Task: estimate the transition-state theory on optB88-vdW//r2SCAN+rVV10 result for the reaction Ru(EtCp)* + H2 → RuH(EtCp)* + H* (with that H on an atom that held the fragment) on amorphous Al2O3 at 7.2 OH·nm⁻² bearing the O-Ru(EtCp)* species left when Ru(EtCp)(dmpd) reacts with O-H* and loses its dmpd ligand as Hdmpd (1.11 nm² supercell, gas pressure 10 Pa) (remark: not checked against measurements; a bond of the adsorbed molecule is much longer than in the gas; one patch of a glass that a learned potential made; the product can fall back, so it assumes a further step that takes 1 s; the slab has a lower form).
Answer: log10(net TOF / s⁻¹) at 150 °C, without competing reactions -15.6, log10(net TOF / s⁻¹) at 250 °C, without competing reactions -14.7, log10(net TOF / s⁻¹) at 350 °C, without competing reactions -14.0 and log10(net TOF / s⁻¹) at 450 °C, without competing reactions -13.6

Q: What does rev-vdW-DF2//r2SCAN+rVV10 give for the reaction MoO2Br2 → MoO2Br2* (between the inhibitors) at a full inhibitor layer of butanethiol (bound by BuSH → C4H9S* + ½ H2; 6.1 per nm²), less one molecule per cell, on clean (110) facet of W (1.48 nm² periodic slab model) (remark: not checked against measurements; other bonds change too; the inhibitors move aside, over an unknown barrier; the reference layer relaxed to a lower form)?
A: The reaction energy with the products still adsorbed, referenced to the separated reactants is -3.41 eV.

Task: estimate the transition-state theory on r2SCAN+rVV10 result for tetrakis(ethylmethylamido)hafnium adsorbed on clean (0001) facet of Co (1.47 nm² periodic slab model).
Answer: Arrhenius activation energy of molecular desorption at 250 °C 2.52 eV, log10 of the attempt frequency for molecular desorption in s⁻¹ at 250 °C 23.5, log10 of the molecular desorption rate constant in s⁻¹ at 150 °C -6.5, log10 of the molecular desorption rate constant in s⁻¹ at 250 °C -0.8, log10 of the molecular desorption rate constant in s⁻¹ at 350 °C 3.1 and log10 of the molecular desorption rate constant in s⁻¹ at 450 °C 5.9

Q: What does transition-state theory on optB88-vdW//r2SCAN+rVV10 give for the reaction RuCpEt(CO)2 → Ru(C5H5)(CO)2* + Et* (RuCpEt(CO)2 = dicarbonyl(cyclopentadienyl)(ethyl)ruthenium) at a full inhibitor layer of acetic acid (bound by AcOH → C2H3O2* + ½ H2; 5.6 per nm²) on TiN (100), bare (1.78 nm² supercell, gas pressure 10 Pa) (remark: not checked against measurements; an unconfirmed saddle; with estimated vibrations)?
A: The Arrhenius activation energy at 250 °C, relative to the adsorbed state is 2.36 eV, the base-10 logarithm of the unimolecular rate constant from the adsorbed state in s⁻¹ at 250 °C is -9.0 and the log₁₀ of the forward reaction rate per surface site (s⁻¹) at 250 °C, back reaction ignored is -18.2.